{"formula": "amorphous InGaZnO4 quenched at 3 K/ps", "case": "Zn atom (bonded to 4 O; to 5 O without the defect; 2.30 Å from the defect) at an O vacancy holding one H (charge +1; as H on metal; the missing O was bonded to 1 In, 1 Ga and 2 Zn; nearest metals Zn at 1.8 Å, In at 2.2 Å, Zn at 2.3 Å, Zn at 3.0 Å and Ga at 3.1 Å)", "xc": "LAK on r²SCAN geometries", "remark": "such values missed their lab check; a learned potential made the glass", "⁶⁷Zn quadrupolar coupling constant C_Q [MHz]": 20.3}